DFT results

LiTlSnSe<sub>2</sub> (lithium thallium tin selenide) (space group C2/m, #12)
functional: r²SCAN+rVV10
V<sub>zz</sub>(Li): 0.052 ×10²¹ V/m²
Li-site field-gradient asymmetry parameter: 0.93
Li quadrupolar coupling constant C<sub>Q</sub> (absolute value): 0.050 MHz
highest NQR transition frequency for Li: 0.028 MHz
V<sub>zz</sub>(Tl): -7.70 ×10²¹ V/m²
Tl-site field-gradient asymmetry parameter: 0.53

NbVMo14 (space group Cmmm)
functional: r²SCAN
V<sub>zz</sub>(Nb): 0.45 ×10²¹ V/m²
Nb-site field-gradient asymmetry parameter: 0.01
Nb quadrupolar coupling constant C<sub>Q</sub> (absolute value): 3.45 MHz
highest NQR transition frequency for Nb: 0.574 MHz
V<sub>zz</sub>(V): -0.66 ×10²¹ V/m²
V-site field-gradient asymmetry parameter: 0.31

KAmHfZrO<sub>6</sub> (space group Cm, #8)
functional: r²SCAN
V<sub>zz</sub>(K): -1.15 ×10²¹ V/m²
K-site field-gradient asymmetry parameter: 0.87
K quadrupolar coupling constant C<sub>Q</sub> (absolute value): 1.68 MHz
highest NQR transition frequency for K: 0.942 MHz
V<sub>zz</sub>(Hf): 10.7 ×10²¹ V/m²
Hf-site field-gradient asymmetry parameter: 0.48

Cr(BF<sub>4</sub>)<sub>2</sub> (space group C2/c, #15)
functional: r²SCAN+U
V<sub>zz</sub>(Cr): -7.51 ×10²¹ V/m²
Cr-site field-gradient asymmetry parameter: 0.17
Cr quadrupolar coupling constant C<sub>Q</sub> (absolute value): 27.2 MHz
highest NQR transition frequency for Cr: 13.7 MHz
V<sub>zz</sub>(B): -0.75 ×10²¹ V/m²
B-site field-gradient asymmetry parameter: 0.70

Sr2CaNpO6 (space group P21/c)
functional: r²SCAN+U
V<sub>zz</sub>(Sr): -5.09 ×10²¹ V/m²
Sr-site field-gradient asymmetry parameter: 0.34
Sr quadrupolar coupling constant C<sub>Q</sub> (absolute value): 37.6 MHz
highest NQR transition frequency for Sr: 6.20 MHz
V<sub>zz</sub>(Ca): 0.67 ×10²¹ V/m²
Ca-site field-gradient asymmetry parameter: 0.95

intermetallic Mg<sub>5</sub>ZnIn<sub>2</sub> (space group P6<sub>3</sub>/mmc, #194)
functional: r²SCAN
V<sub>zz</sub>(Zn): -1.91 ×10²¹ V/m²
Zn-site field-gradient asymmetry parameter: 0.00
Zn quadrupolar coupling constant C<sub>Q</sub> (absolute value): 5.63 MHz
highest NQR transition frequency for Zn: 1.69 MHz
V<sub>zz</sub>(In): 1.46 ×10²¹ V/m²
In-site field-gradient asymmetry parameter: 0.00

Fr<sub>2</sub>CuMoCl<sub>6</sub> (francium copper molybdenum chloride) (space group Fm-3m, #225)
functional: r²SCAN+U+rVV10
V<sub>zz</sub>(Cl): 14.8 ×10²¹ V/m²
Cl-site field-gradient asymmetry parameter: 0.00
Cl quadrupolar coupling constant C<sub>Q</sub> (absolute value): 29.3 MHz
highest NQR transition frequency for Cl: 14.7 MHz

K<sub>5</sub>AtCl<sub>4</sub> (space group R-3m, #166)
functional: r²SCAN+rVV10
V<sub>zz</sub>(At): 24.4 ×10²¹ V/m²
At-site field-gradient asymmetry parameter: 0.00